We ran r2SCAN on HSE06 geometries on Zn on Mg's site in MgO (Fm-3m) (charge +1, spin 1/2, about D2h symmetry, nucleus: Mg with 6 O at 2.07 to 2.13 Å, 2.13 Å from the atom with the most spin, mean of 4 alike) and found that its site spin magnetisation (Voronoi-cell integration) is -0.003 electrons.
When a substitutional vanadium impurity at the Hf site in baddeleyite-type HfO2 (charge 0, spin 1/2, about C1 symmetry, nucleus: V with 7 O at 1.84 to 2.34 Å, part of the defect and with the most spin) is calculated with r2SCAN on HSE06 geometries, the site spin magnetisation (Voronoi-cell integration) is 1.022 electrons.